Calculated properties

LAK on r2SCAN geometries predicts that an H on metal at interstitial H (charge -1) in amorphous gallium zinc oxide with an atomic Ga:Zn ratio of 1:2 (remark: such values missed their lab check, which had only other elements; a learned potential made the glass; some sites include a lasting rearrangement of the glass; most sites probably have a lower form) has a mean abs(C_Q) for ²H over 29 sites of 0.066 MHz, a ²H C_Q magnitude (min. of 29 sites) of 0.039 MHz, a max. absolute ²H QCC (C_Q, 29 sites) of 0.085 MHz, a ²H NQCC (C_Q) magnitude scatter (1σ, N = 29 sites) of 0.013 MHz, a ⟨abs(C_Q)⟩ of ²H over 3 sites bonded to 1 Ga of 0.081 MHz and a magnitude of the ²H quadrupole coupling constant C_Q (e²qQ/h), mean of 7 sites bonded to 1 Ga and 1 Zn of 0.072 MHz.
HSE06 on r2SCAN geometries gives an O atom (bonded to 2 Ga and 1 Zn; 3.88 Å from the defect) at interstitial H (charge -1; as H on metal; nearest metals Ga at 1.6 Å, In at 2.1 Å, In at 2.9 Å, Zn at 3.4 Å and Ga at 3.7 Å) in amorphous indium gallium zinc oxide with an atomic ratio of In:Ga:Zn = 2:1:3 (remark: such values missed their lab check; a learned potential made the glass; usually not the lowest form at this charge; includes a lasting rearrangement of the glass) a C_Q(¹⁷O) of 4.94 MHz.
PBEsol on r2SCAN geometries gives interstitial Cr in IrO2 [P42/mnm] (remark: not checked against measurements) a solution energy of Cr relative to bulk Cr of 1.28 eV.
PBE0-D3(BJ)//ωB97X-D3(BJ) gives the gas-phase dissociation La(NEtMe)2(OH) → La(NEtMe)2 + OH (remark: not checked against measurements) a ΔE<sub>diss</sub>(0 K) of 5.06 eV.
PBEsol on r2SCAN geometries predicts that vacancy-assisted tantalum migration in TiSi [Pnma] (on the Ti site, paired with a V_Ti, axes b < c < a) (remark: not checked against measurements; activation energies built on it missed their lab check) has an energy barrier for migration parallel to [010] of 4.01 eV, an E<sub>m</sub> (3D), upper bound of 4.51 eV and a highest transition-state energy among the impurity hops, referenced to the ground-state impurity–vacancy complex of 4.01 eV.
r2SCAN meta-GGA predicts that an O vacancy near the interface of GeO2 on Ge(111) (2.3 Å into the amorphous GeO2 from interface 1, at a site bonded to 2 Ge, Fermi level at the VBM of Ge, against O2 molecules) (remark: one site in one model; the carrier is trapped on other atoms nearby; not checked against measurements) has a formation energy for a defect charge of -2 of 4.85 eV.
r2SCAN meta-GGA predicts that an O atom (bonded to 4 In; 2.60 Å from the defect) at interstitial H (charge +1; as a hydroxyl; nearest metals Ga at 2.4 Å, In at 2.6 Å, In at 2.8 Å, In at 2.9 Å and Zn at 3.2 Å) in amorphous indium gallium zinc oxide with an atomic ratio of In:Ga:Zn = 10:1:1 (remark: not checked against measurements; a learned potential made the glass; includes a lasting rearrangement of the glass; without the cell's charged background, about 0.2 eV higher per unit of positive charge; with the core hole its sign may differ) has an O 1s binding energy shift without final-state effects, relative to the O average in the defect-free film of -0.35 eV and a defect-induced initial-state shift in the O 1s binding energy of the same atom of 0.05 eV.
r2SCAN+rVV10 + spin-orbit coupling predicts that the F_S defect in freestanding single-layer 2H-MoS<sub>2</sub> at −2% biaxial strain (remark: such values missed their lab check) has a trap level E<sub>t</sub> − E<sub>v</sub> (1+/0) of 0.96 eV, a trap depth E<sub>c</sub> − E<sub>t</sub> (1+/0) of 0.96 eV, a vacuum-aligned ε(+1/0) of -5.07 eV, a trap level E<sub>t</sub> − E<sub>v</sub> (0/1-) of 1.96 eV, a trap depth E<sub>c</sub> − E<sub>t</sub> (0/1-) of -0.04 eV and a vacuum-aligned ε(0/-1) of -4.07 eV.
r2SCAN on HSE06 geometries gives substitutional beryllium in diamond cubic Si (charge -1, spin 1/2, about Cs symmetry, nucleus: Si with 4 Si at 2.36 to 2.38 Å, 5.78 Å from the atom with the most spin, mean of 2 alike) (remark: probably depends on the cell's size; the isotropic part lacks core polarization) a ²⁹Si Fermi contact term of -13.4 MHz and an anisotropic part b of the silicon-29 hyperfine interaction (where A∥ = a + 2b) of -4.54 MHz.
rev-vdW-DF2 gives Sn in place of one Ru atom in the top plane of the Ru(10-11) surface a perpendicular height of tin measured from the outermost atoms of the clean surface of 0.49 Å, an off-center displacement of Sn of 0.51 Å, a Sn–Ru nearest-neighbour distance of 2.73 Å, a Bader charge of the tin atom of 0.35 e and a maximum host-atom displacement Δr<sub>max</sub> of 0.09 Å.
rev-vdW-DF2 predicts that an ordered monolayer of the phosphonic acid C12H11O3P (R-PO(OH)2 → RPO3H* + ½ H2, R = biphenyl-4-yl) on unmodified nickel (111) (3.85 molecules/nm², 2 per cell) has an average number of bonds to the surface of 3 per molecule and an average adsorbate–substrate bond length d(O–Ni) of 2.08 Å.
binary-encounter-Bethe (BEB) theory on G0W0 levels//ωB97X-D3(BJ) gives gaseous Si(OMe) (name: methoxosilicon) (remark: not checked against measurements) an electron-impact TICS at 50 eV of 8.25 Å², an electron-impact TICS at 70 eV of 8.51 Å², an electron-impact TICS at 100 eV of 8.13 Å², an electron-impact TICS at 200 eV of 6.32 Å², an electron-impact TICS at 500 eV of 3.67 Å² and an electron-impact TICS at 1000 eV of 2.21 Å².
RPBE gives H diffusion along the coincident-site Mo(110)/TaN(0001) heterointerface (Ta-terminated, WC-type TaN) (15:14 coincidence cell, rotation angle 0.4°, TaN strained by 1.4% and -0.7%) (remark: the same calculation in r2SCAN missed its lab check; an idealized interface) a relative energy of substitutional H, referenced to the most stable H state there of 2.30 eV and an energy of the H interstitial relative to the lowest-energy H configuration there of 0.00 eV.
PBEsol ΔSCF on r2SCAN+rVV10 geometries gives a surface O atom (bonded to 2 Hf, and to Al of the adsorbate; 0.1 Å below the adsorbate-free surface's top heavy atom; one of 2 alike) beside intact adsorbed AlCl3 on bare monoclinic HfO2(001) (coverage 0.95 per nm²) (remark: its lab check passed, but had no case like this; the surface is metastable, as it has a lower form; at best metastable, as a reacted form is lower) an E<sub>B</sub>(O 1s) (adsorbate-free surface E<sub>vac</sub> = 0, calibrated to one experimental line) of 535.93 eV and an O 1s core-level shift with respect to the substrate line of -0.25 eV.
ωB97M-V//r2SCAN+rVV10 predicts that acetic acid adsorbed on GaAs(100)-(2×2), ending in As dimers with one H each (0.78 intact molecules per nm²) (remark: not checked against measurements) has an E<sub>ads</sub> (negative for stable adsorption) of -0.61 eV.
finite-field PBEsol predicts that those unreacted O-H bonds that were held in place (4 per cell) around the step O-H* + HfCl4 → O-HfCl3* + HCl on amorphous InGaZnO4 with 6.9 OH per nm² (1.2 nm² cell) (remark: not checked against measurements; one small patch, and a learned potential made the glass; the product may have lower forms; each bond is taken as a local mode) has a total IR intensity of their stretching modes after the reaction step (electric field normal to the surface) of 50 km/mol.